Calculated properties

Task: estimate the r²SCAN result for a (110)-oriented surface of manganese gallium nitride (Pm-3m, #221) (outermost layer a half-occupied layer of Mn, subsurface MnGaN).
Answer: mean tensile surface stress (τ_11 + τ_22)/2 0.9 N/m

Q: What does r²SCAN give for a (110)-oriented surface of ErZrSb (I4/mmm, #139) (outermost layer a half-occupied layer of Zr, subsurface ErSb)?
A: The mean tensile surface stress (τ_11 + τ_22)/2 is 1.1 N/m.